Ge10Si5C [Pm], phosphorus incorporated on the germanium sublattice (P_Ge) (site 3 of 10), on 1 of 20 sublattice sites / DFT (PBEsol) / ΔE_sub -0.14 eV
As4Se3 [R-3m], silicon incorporated on the arsenic sublattice (Si_As) (3-fold site), on 1 of 28 sublattice sites / PET-OMat-S (machine-learned potential) (remark: doubtful: it includes the strain energy of another functional's geometry) / ΔE_sub 0.54 eV
Al2CuRh [Fm-3m], tin incorporated on the aluminum sublattice (Sn_Al), on 1 of 16 sublattice sites / HSE06 hybrid DFT / ΔE_sub 1.44 eV
In2AgAu7Sb2 [C2/m], phosphorus incorporated on the antimony sublattice (P_Sb), on 1 of 4 sublattice sites / DFT (PBEsol) / ΔE_sub 0.88 eV
1T-NbS2 [P-3m1], Ru substituting for Nb, 1 in 9 / HSE06+D3(BJ) / ΔE_sub 1.35 eV
C40 CrSi2, gold incorporated on the silicon sublattice (Au_Si), on 1 of 18 sublattice sites / r2SCAN meta-GGA / ΔE_sub 2.55 eV
Au3Cu13 [Amm2], Ag substituting for Au (next to 2 Au and 10 Cu), 1 in 6 / DFT-LDA (remark: doubtful: it includes the strain energy of another functional's geometry) / ΔE_sub 0.31 eV
beta-GaS [P63/mmc], Al substituting for Ga, 1 in 16 / HSE06+D3(BJ) (remark: doubtful: it includes the strain energy of another functional's geometry) / ΔE_sub -0.47 eV